First-principles data

formula	symmetry	method	result
La₃Ge₂Si₄	C2/m, No. 12	DFT (r2SCAN)	closest Si–Si contact distance 2.37 Å; Ge–Si nearest-neighbor distance 2.45 Å; La–Si nearest-neighbor distance 3.15 Å
BaCo₂Ga₅	Immm, No. 71	DFT (r2SCAN)	Co–Ga nearest-neighbor distance 2.25 Å; Ba–Ga nearest-neighbor distance 3.44 Å